Computed values

Compound & Symmetry & Theory & Remark & Energy of mixing from CdTe and HgTe in the F-43m structure [meV/atom] \\
\hline
tetragonal CdHgTe$_2$ & P-4m2 & PBEsol+D3(BJ) & doubtful: it includes the strain energy of another functional's geometry & 3.597 \\